Relaxed structures from a DFT study of the aqueous cleavage of the Si-C bond of SiF3-C2H5 (a cluster model of a low-k film, as made or after a plasma) by acid hydrolysis with H3O⁺; 3 further explicit waters

They can include metastable forms and fragments. Learned potentials proposed many of the starting structures.

The reactants' complex (2 C, 3 F, 14 H, 4 O and 1 Si atoms, charge +1, singlet), relaxed in B3LYP-D4 in a continuum of water:
24
pbc="F F F"
C -0.795 -0.472 1.924
C 0.419 0.438 1.656
Si 1.945 -0.471 1.239
F 3.242 0.439 1.049
F 1.845 -1.401 -0.065
F 2.352 -1.502 2.399
O -2.494 1.472 -0.512
O 1.588 1.34 -1.383
O -0.711 0.344 -1.988
O -0.577 -2.177 -1.501
H -0.598 -1.187 2.737
H -1.072 -1.046 1.028
H -1.664 0.135 2.221
H 0.21 1.15 0.843
H 0.656 1.046 2.547
H -3.36 1.521 -0.949
H 0.196 0.753 -1.756
H -2.658 0.993 0.317
H 1.552 2.292 -1.199
H 2.244 1.244 -2.093
H -0.669 -0.662 -1.803
H -1.423 0.766 -1.388
H -0.487 -2.715 -2.305
H 0.259 -2.299 -1.018

The products' complex (2 C, 3 F, 14 H, 4 O and 1 Si atoms, charge +1, singlet), relaxed in B3LYP-D4 in a continuum of water:
24
pbc="F F F"
C 0.555 1.959 -0.337
C 1.101 1.427 -1.661
Si 1.774 -2.017 -0.336
F 2.878 -1.015 0.207
F 2.218 -3.461 0.154
F 1.865 -2.038 -1.916
O -2.51 0.469 1.097
O -1.987 -0.563 -1.085
O -0.443 -0.51 2.362
O 0.297 -1.636 0.107
H 0.589 1.191 0.45
H -0.494 2.283 -0.436
H 1.137 2.825 0.019
H 1.075 2.199 -2.448
H 2.148 1.096 -1.563
H 0.183 0.167 2.671
H 0.514 0.569 -2.025
H -3.352 0.125 1.445
H -2.333 0.044 0.117
H -1.786 0.108 -1.757
H -0.597 -1.098 3.122
H -1.764 0.123 1.689
H 0.062 -1.249 1.005
H -1.129 -0.998 -0.879

An intermediate (2 C, 3 F, 14 H, 4 O and 1 Si atoms, charge +1, singlet), relaxed in B3LYP-D4 in a continuum of water:
24
pbc="F F F"
C -2.828 -0.549 0.027
C -1.314 -0.369 0.188
Si -0.473 -1.305 1.558
F 0.296 -2.705 1.23
F -1.772 -2.092 2.246
F -0.099 -0.554 2.955
O 1.813 -0.864 -1.688
O 1.234 2.209 0.686
O 1.231 1.624 -1.805
O 1.293 -0.519 0.984
H -3.373 -0.233 0.93
H -3.094 -1.599 -0.168
H -3.205 0.053 -0.816
H -1.067 0.696 0.34
H -0.793 -0.646 -0.745
H 1.45 0.616 -1.824
H 1.19 -1.461 -2.138
H 2.696 -1.096 -2.021
H 1.969 2.777 0.973
H 0.423 2.633 1.016
H 1.204 1.92 -0.817
H 0.343 1.751 -2.187
H 1.322 0.468 1.015
H 1.555 -0.754 0.06
